First-principles data

## gas-phase abstraction Co(tmeda)Cl2 + CH3 → Co(CH3N(CH3)CH2CHN(CH3)CH3)Cl2 + CH4, tmeda: tetramethylethylenediamine
ωB97X-D3(BJ) results
newly formed C–H bond distance in product 2: 1.10 Å
MBO of the newly formed C–H bond in product 2: 1.00
Hirshfeld charge of the carbon atom in the second product: -0.17 e

## m-hafnium(IV) oxide, Co at the Hf position, charge +1, spin 1, about C1 symmetry, nucleus: Co with 6 O at 1.83 to 2.06 Å, part of the defect and with the most spin
PBEsol on HSE06 geometries results
remark: a lower, rearranged state exists; the ground state is unsure; another electronic state than HSE06's
Voronoi spin population of the atom: 1.083 electrons

## amorphous In-Ga-O with In:Ga = 1:1, O atom (bonded to 3 In and 1 Ga; 2.88 Å from the defect) at an O vacancy holding one H (charge -1; as H on metal; the missing O was bonded to 3 In and 1 Ga; nearest metals Ga at 1.7 Å, In at 1.8 Å, In at 2.5 Å, Ga at 3.6 Å and Ga at 3.7 Å)
HSE06 on r2SCAN geometries results
remark: such values missed their lab check; a learned potential made the glass; metals trap two of the electrons, and in HSE06 such forms are almost never as stable as charge +1
C_Q (e²qQ/h) of ¹⁷O: 2.79 MHz

## Si (elemental silicon) (Fd-3m, no. 227), cleavage along a (111) plane decorated with Li interstitials, 1 Li per 4 primitive in-plane unit cells (planar density 1.95 × 10¹⁴ cm⁻²), electrically neutral cell, cleaved between layers initially 2.36 Å apart, Li on the relaxed fracture surface
r²SCAN results
partial charge on lithium from Bader analysis: 0.89 e
d_min(Li-Si): 2.574 Å
signed perpendicular distance Δz of Li above the outermost atom of the host: 1.70 Å
μ(Li): 0.00 μ_B

## a-InGaZnO4 model prepared by cooling at 270 K/ps, O atom (neighbours Ga at 1.83 Å (which has 4 O), In at 2.10 Å (4 O), In at 2.19 Å (4 O); 2.53 Å from the defect) at interstitial H (charge -1; as H on metal; nearest metals Ga at 1.7 Å, In at 2.0 Å, In at 2.7 Å, Ga at 3.1 Å and Ga at 3.1 Å)
r²SCAN results
remark: not checked against measurements; a learned potential made the glass; usually not the lowest form at this charge; without the cell's charged background, about 0.2 eV higher per unit of positive charge; with the core hole its sign may differ
initial-state O 1s core-level shift (CLS) from the mean O binding energy in the defect-free film: 0.04 eV
initial-state oxygen 1s core-electron binding energy minus that of the same atom without the defect: -0.44 eV

## amorphous In-Ga-Zn-O (In:Ga:Zn = 2:1:2), Zn atom (bonded to 4 O; 2.47 Å from the defect) at interstitial H (charge -1; as H on metal; nearest metals Zn at 1.6 Å, In at 2.1 Å, Zn at 2.5 Å, Ga at 2.5 Å and Zn at 3.2 Å)
r²SCAN results
remark: not checked against measurements; a learned potential made the glass; usually not the lowest form at this charge; includes a lasting rearrangement of the glass; without the cell's charged background, about 0.2 eV higher per unit of positive charge; with the core hole its sign may differ
initial-state Zn 1s core-level shift (CLS) from the mean Zn binding energy in the defect-free film: -0.24 eV
initial-state zinc 1s core-electron binding energy minus that of the same atom without the defect: -0.27 eV

## antipolar Pbca-Hf0.5Zr0.5O2 with 6.25% of the host cations replaced by aluminum and 1.56% of the oxygen sites left vacant to compensate, zero stress, one Hf15Zr15Al2O63 special quasirandom structure (SQS)
r2SCAN+rVV10 results
effective coordination of O atoms: 3.3
d_mean(O), bond length: 2.117 Å

## Rh/Rh(111), single adatom at an A-type step with alternating Rh and Co edge atoms
transition-state theory on r2SCAN+rVV10 with PBEsol's prefactor results
remark: this method missed its lab check on barriers; the added element's arrangement is assumed
single-path rate of terrace migration by hopping at 25 °C: 2e+10 s⁻¹
single-path rate of terrace migration by hopping at 100 °C: 5.1e+10 s⁻¹

## H interstitial in 4:1:1 (In:Ga:Zn) amorphous In-Ga-Zn oxide, average over sites
HSE06 results
remark: a learned potential made the glass; probably too shallow; leaves out levels buried in the valence band, so may be too shallow
position of the filled H Kohn–Sham state relative to the CBM at charge -1: -1.73 eV

## amorphous In-Ga-Zn-O (In:Ga:Zn = 1:3:2), Zn atom (bonded to 4 O at 1.97 to 2.04 Å), quenched structure 7, no defects
r2SCAN with semicore states results
remark: such values missed their lab check; a learned potential made the glass
⁶⁷Zn quadrupole coupling constant (C_Q): 41.4 MHz

## clean W(110) slab, removal of one surface atom as W(g), 0.85 nm² supercell
r2SCAN+rVV10 results
remark: not checked against measurements; an upper bound
removal energy at the easiest site found, with any ligands taken from the surface: 10.45 eV

## gaseous c-C4H2F4, name: 3,3,4,4-tetrafluorocyclobutene
r2SCAN-D4//ωB97X-D3(BJ) results
remark: this method's mean absolute error is over its lab check's limit
ionisation energy (vertical): 11.35 eV
EA_ad: 0.22 eV

## aqueous In-Sb scission with OH⁻ as the etching species (In(OH)2(H2O)-SbH2 cluster for InSb), 3 additional explicit water molecules, 1 M etchant, hydrolysis
r2SCAN-D4/SMD//B3LYP-D4 results
remark: this method missed its lab check; the change with temperature is unreliable; the metal has fewer neighbors than in many solids, so may react far more easily than its film; the metal may hold too few waters; ωB97M-V's barriers on metals are below measured ones
common logarithm of the transition-state theory (TST) rate per bond per second in 1 molar etchant at 80 °C: -4.0

## RuSi (ruthenium monosilicide) (Pm-3m, no. 221), one B atom captured by the Si monovacancy
RPBE on rescaled r2SCAN geometries results
remark: not checked against measurements
log₁₀ cv for 50% B trapping at 100 °C (cv in vacancies per host atom): -19.2
log₁₀ cv for 50% B trapping at 400 °C (cv in vacancies per host atom): -11.1
log₁₀ cv for 50% B trapping at 800 °C (cv in vacancies per host atom): -7.3

## reaction Ru(chd)(CO)3* → Ru(cyclo[CH2CHCHCHCHCH])(CO)3* + H* on Ru(0001) precovered with 7.5 NH per nm², 1.59 nm² cell, chd: 1,3-cyclohexadiene
rev-vdW-DF2 results
remark: this method missed its lab check on clean surfaces' barriers; a lower path, on which other bonds change too, may exist
activation energy (Ea) relative to the adsorbed reactant state: 1.64 eV
apparent activation barrier, referenced to the gas-phase reactant: -1.27 eV
change in transition-state energy from the clean surface, with both energies relative to the gas: 1.92 eV

## WN (tungsten mononitride) (Pm-3m, no. 221), interstitial Ti (Ti_i) diffusion
r²SCAN results
QTAIM charge of Ti in the ground-state configuration: 1.81 e
m_Ti, lowest-energy state: 0.0 μ_B
relaxation volume in the lowest-energy state: 7.8 Å³
closest Ti-N contact in the lowest-energy structure: 2.07 Å